First-principles data

Calculations on Ga2S2Se (space group P-3m1) with r2SCAN yield a density of states within about 0.2 eV of the Fermi energy of 0.288 states/eV per atom.

Calculations on rhombohedral distrontium nitride (Sr2N) (space group R-3m, #166) (+0.8% uniaxial strain parallel to [0001]) with LDA (VWN) yield a density of states within about 0.2 eV of the Fermi energy of 0.320 states/eV per atom and a Fermi-surface average of vF of 4.679 10⁵ m/s.